Calculated properties

Compound	Symmetry	Functional	Result
BiFeO₄	I4₁/a	r2SCAN+U	average Bader volume of Bi 12.3 Å³; average Bader volume of Fe 8.3 Å³; average Bader volume of O 12.1 Å³
Fr2NaTlF6	Fm-3m	r2SCAN	n-type DOS effective mass 0.69 m₀; effective density of states in the conduction band at room temperature 1.4e+19 cm⁻³; CB1–CB2 separation 4.57 eV; hole effective mass m_p* 15 m₀; hole DOS effective mass 30 m₀; effective DOS N_v (T = 300 K) 4.1e+21 cm⁻³
Zn6P5	R-3c	r2SCAN	zinc 3d occupation number per atom 10; mean energy of the filled zinc 3d states measured from the Fermi level -6.89 eV; phosphorus 3p occupation number per atom 4.4; mean energy of the filled phosphorus 3p states measured from the Fermi level -2.77 eV
CsLi2SbS4	I-42m	r2SCAN+rVV10	mean net atomic charge of Cs from Bader analysis 0.78 e; mean net atomic charge of Li from Bader analysis 0.91 e; mean net atomic charge of Sb from Bader analysis 1.68 e; mean net atomic charge of S from Bader analysis -1.07 e